With PBEsol on rescaled r2SCAN geometries, we obtain for the Al-Al pair (Al on Cu's site) in Cu [Fm-3m] (108-site supercell, 4.39 Å apart, on lattice sites 4.37 Å apart, sharing 2 host neighbours) (remark: the same calculation in r2SCAN missed its lab check on indium's pairs in Cu and Ag; may not be converged with the k-mesh) a pair binding energy (positive when binding is favorable) of -0.002 eV.